r2SCAN+D3(BJ) gives a nanosheet of Nb3Te2 in I4/mmm (1-layer) an electron work function of 3.82 eV.

vdW-DF2 predicts that a thin (110)-oriented layer of AuAg8 (t_film ≈ 12 Å, surface ∥ parent {100}_cubic, outermost Ag → Cu) has an electron work function of 4.74 eV.

r2SCAN predicts that PdAuAg4(100) surface in C2/m (17.0-Å-thick slab) has an electron work function of 4.17 eV.

PBEsol gives SrPd4Si2(001) surface in P4_2/mnm (3.8-Å-thick slab) an electron work function of 3.80 eV.